Within r2SCAN, ThPt$_5$Ga (R$\bar{3}$m) is found to have a calculated density of 16.99 g cm⁻³, an energy relative to competing phases of 64 meV/atom, a cohesive energy E$_c$ of 6.16 eV atom⁻¹ and a DOS(E$_F$) of 0.52 per eV per atom.